| crystal | symmetry | system | theory | ¹⁷O A$_{iso}$ [MHz] | oxygen-17 anisotropic hyperfine constant b, defined by A∥ = a + 2b [MHz] | ¹⁷O nuclear quadrupole coupling e²Qq/h [MHz] | site spin magnetisation (Voronoi-cell integration) [electrons] |
|---|---|---|---|---|---|---|---|
| zinc-blende InP | F-43m | O on P's site, charge 0, spin 1/2, about Td symmetry, nucleus: O with 4 In at 2.30 to 2.32 Å, part of the defect and with the most spin | PBEsol on HSE06 geometries | -285 | 0.00 | 0.00 | 0.092 |